| formula | space group | case | theory | remark | result |
|---|---|---|---|---|---|
| WHfTe4 | P-6m2, hexagonal | with the lattice vectors of WReTe4 | rev-vdW-DF2 | - | electronic density of states near the Fermi level (within about 0.2 eV) 0.344 states/eV per atom |
| LaPt2Si | R-3m, rhombohedral | - | DFT-PBE | - | electronic density of states near the Fermi level (within about 0.2 eV) 0.452 states/eV per atom; ⟨v_F⟩ 6.161 10⁵ m/s |
| TaWReP3 | Cm, monoclinic | - | PBEsol+SOC | - | electronic density of states near the Fermi level (within about 0.2 eV) 0.417 states/eV per atom |
| ZrAl3-type Pd3Tl | - | ε_biax = +0.5% in the (110) plane | DFT (LDA) | doubtful | electronic density of states near the Fermi level (within about 0.2 eV) 0.331 states/eV per atom |